Crystal	System	Theory	Result
gaseous [(CuI)2]⁺	doublet, cation of: copper monoiodide dimer	ωB97X-D3(BJ)	q_Hirshfeld per Cu atom 0.47 e; q_Hirshfeld per I atom 0.04 e; Hirshfeld spin population on each Cu atom 0.21; Hirshfeld spin population on each I atom 0.29
gaseous [(CuH)2]⁺	doublet, rearranged, cation of: copper monohydride dimer	ωB97X-D3(BJ)	q_Hirshfeld per Cu atom 0.61 e; q_Hirshfeld per H atom -0.11 e; Hirshfeld spin population on each Cu atom 0.29; Hirshfeld spin population on each H atom 0.20